First-principles data

According to SevenNet-0 (machine-learned potential), trigonal C1 Hf1 W1 in P3m1 has a lowest zone-center optical phonon frequency (negative if imaginary) of 110.0 cm-1.
At the MACE-MPA-0 (machine-learned potential) level, trigonal Cd1 Mg2 O4 Zn1 in P3m1 shows a shear modulus (VRH average) of 34.12 GPa, an aggregate Young's modulus Y (VRH) of 92.23 GPa, a C11 of 148.7 GPa, a C12 of 79.15 GPa, a C13 of 75.74 GPa and a C33 of 174.8 GPa.
At the WC level, tetragonal Lu1 N2 Y1 in P4/mmm shows a mean atomic volume of 14 Å³/atom.
According to PET-OMAD-S (machine-learned potential), CuAu-ordered Ga2AsP in P-4m2 has a mean atomic volume of 21 Å³/atom.